With r²SCAN+rVV10, we obtain for Y8InSb3Te4 (R-3m) an ε$_{2}$ at 3 eV excluding the intraband (Drude) term of 8.6 and an ε$_{2}$ at 5 eV excluding the intraband (Drude) term of 9.2.
Calculations on CdPb$_{2}$O$_{2}$BrCl (Cm, no. 8) with r²SCAN+rVV10 yield an electron effective mass of 0.50 mₑ.
With r²SCAN, we obtain for SnCr$_{2}$Na$_{2}$S$_{6}$ (C2/m, no. 12) a Néel point of 52 K, a mean-field ordering temperature of 122 K, a θ$_{CW}$ of 54 K, an energy span of the magnon dispersion of 43 meV, a maximum spin wave speed c$_{max}$ of 6.1 km s⁻¹ and a magnon velocity (minimum) of 0.61 km s⁻¹.
Calculations on Ba2MnSe2F2 (P-4m2) with r²SCAN yield an electron density-of-states effective mass of 0.92 mₑ, an effective density of states in the conduction band at room temperature of 2.2e+19 cm^-3, an energy difference from the first conduction band to the next with the same spin of 0.31 eV, an effective mass of holes of 3.5 mₑ, a density-of-states mass m$_{d}$* for holes of 5.4 mₑ and a valence band effective density of states N$_{v}$ at room temperature of 3.2e+20 cm^-3.
With r²SCAN, we obtain for Mg14ZnGa (Amm2) a 450 nm reflectance of 90 %, a 550 nm reflectance of 90 %, a 633 nm reflectance of 89 % and a 650 nm reflectance of 89 %.
With r²SCAN, we obtain for Mg8Pd2Au (Immm) a ⟨V$_{Bader}$⟩(Mg) of 7.4 Å³, a ⟨V$_{Bader}$⟩(Pd) of 48.4 Å³ and a ⟨V$_{Bader}$⟩(Au) of 50.5 Å³.
With r²SCAN, we obtain for GaMg$_{2}$Ge (Amm2, no. 38) a Ge 4p orbital occupancy per atom of 3.7 and a Ge 4p-band center vs. E$_{F}$ (occupied states) of -3.24 eV.
With r²SCAN, we obtain for AlGaCu$_{2}$Sr (P4/nmm, no. 129) a ⟨V$_{Bader}$⟩(Sr) of 18.4 Å³, a ⟨V$_{Bader}$⟩(Cu) of 21.5 Å³, a ⟨V$_{Bader}$⟩(Ga) of 19.5 Å³ and a ⟨V$_{Bader}$⟩(Al) of 14.3 Å³.
Calculations on SnGaIn (Fmmm, no. 69) with r²SCAN yield a volume of 24.2 Å^3/atom.
With r²SCAN, we obtain for Sn$_{2}$AuNiLa (P4/nmm, no. 129) a 450 nm reflectance of 43 %, a 550 nm reflectance of 51 %, a 633 nm reflectance of 50 % and a 650 nm reflectance of 50 %.
Calculations on TiNb14Ir (Cmmm) with r²SCAN yield a ρλ along the worst axis of 11.8 ×10⁻¹⁶ Ω m² and a transport spin polarization of 4 %.
With r²SCAN, we obtain for PtPdNb (Cmcm, no. 63) (remark: metallic, and in good metals electrons carry most of the heat) a B/G of 2.47, a longitudinal sound velocity v$_{L}$ of 5.11 km s⁻¹, a shear-wave speed c$_{s}$ of 2.62 km s⁻¹, an average speed of sound of 2.94 km s⁻¹, a Debye temp. of 349 K and a minimum lattice thermal conductivity κ$_{min}$ of 0.92 W/m-K.
Calculations on SnBa$_{2}$GeN (P2$_{1}$/m, no. 11) with r²SCAN+rVV10 yield a rigidity modulus of 24.7 GPa, a Young's modulus of elasticity of 62.2 GPa, a Poisson coefficient of 0.26, a crystallographic density D$_{x}$ of 5.54 g/cm³, a K of 42.9 GPa and an elastic anisotropy index Aᵁ of 0.37.
With r²SCAN, we obtain for SrPd4AlSn2 (R-3m) a D(E$_{F}$) with spin-orbit interaction of 0.42 per eV per atom.
With r²SCAN shifted to the HSE06 gap, we obtain for ScP$_{5}$ (P2$_{1}$/m, no. 11) a refractive index n (λ → ∞) of 3.61, an electronic dielectric constant of 13.0, a refractive index n (λ = 589 nm) of 4.24, a double refraction at long wavelengths of 0.193, a birefringence at a wavelength of 589 nm of 0.653 and a threshold energy for direct absorption of 1 per micrometer of 1.26 eV.
Calculations on copper monoxide (C2/m, no. 12) with r²SCAN yield a magnetic moment per atom of 0.00 Bohr magnetons per atom.